r²SCAN+rVV10 predicts that CdGa2Br6 in C2/c has a normalized first moment of the occupied Br 4p projected density of states about the VBM of -1.82 eV. r²SCAN+rVV10 predicts that SnBeK$_2$Se$_4$ in I$\bar{4}$ has a normalized first moment of the occupied Se 4p projected density of states about the VBM of -1.86 eV. DFT-r2SCAN predicts that CuLaS$_2$ in P2$_1$/c has a normalized first moment of the occupied S 3p projected density of states about the VBM of -3.11 eV. r²SCAN+rVV10 gives GaInBa$_2$S$_5$ in Cmc2$_1$ a normalized first moment of the occupied Ga 4s projected density of states about the VBM of -7.13 eV, a Ga 4p electron count per atom (filled states) of 1.7, a S 3p electron count per atom (filled states) of 5.0 and a normalized first moment of the occupied S 3p projected density of states about the VBM of -1.60 eV. DFT-r2SCAN gives Ga$_2$CaAs$_2$ in R$\bar{3}$m a normalized first moment of the occupied As 4p projected density of states about the VBM of -3.72 eV. r²SCAN+rVV10 gives LaRbSeS in R3m a normalized first moment of the occupied Se 4p projected density of states about the VBM of -0.83 eV, a S 3p electron count per atom (filled states) of 4.9 and a normalized first moment of the occupied S 3p projected density of states about the VBM of -1.24 eV. r²SCAN+rVV10 gives KSr2LaSe4 in P2/m a normalized first moment of the occupied Se 4p projected density of states about the VBM of -1.34 eV. r²SCAN+rVV10 predicts that UBrCl$_2$ in Cmcm has a normalized first moment of the occupied Cl 3p projected density of states about the VBM of -4.81 eV. r²SCAN+rVV10 gives NaK$_2$AsI$_6$ in R3 a normalized first moment of the occupied I 5p projected density of states about the VBM of -1.14 eV. r²SCAN+rVV10 predicts that Na2CdGeS4 in I-4 has a normalized first moment of the occupied S 3p projected density of states about the VBM of -1.62 eV. r²SCAN+rVV10 predicts that UCs$_2$Se$_3$ in C2/m has a normalized first moment of the occupied Se 4p projected density of states about the VBM of -1.92 eV. DFT-r2SCAN predicts that NiCeKS$_3$ in Cmcm has a normalized first moment of the occupied Ni 3d projected density of states about the VBM of -1.96 eV, a S 3p electron count per atom (filled states) of 4.7 and a normalized first moment of the occupied S 3p projected density of states about the VBM of -3.10 eV. r²SCAN+rVV10 predicts that Rb2Cu2ThTe4 in C2/m has a normalized first moment of the occupied Th 5f projected density of states about the VBM of -1.64 eV, a Te 5s electron count per atom (filled states) of 1.7, a normalized first moment of the occupied Te 5s projected density of states about the VBM of -11.04 eV, a Te 5p electron count per atom (filled states) of 4.8 and a normalized first moment of the occupied Te 5p projected density of states about the VBM of -2.69 eV. r²SCAN+rVV10 gives RbGaCl3 in P21/c a normalized first moment of the occupied Cl 3p projected density of states about the VBM of -2.18 eV. r²SCAN+rVV10 predicts that SnCs$_3$Cl$_6$ in P2$_1$/c has a normalized first moment of the occupied Cl 3p projected density of states about the VBM of -3.20 eV. r²SCAN+rVV10 gives Cu$_2$Pb$_3$I$_8$ in C2/m a normalized first moment of the occupied I 5p projected density of states about the VBM of -2.31 eV.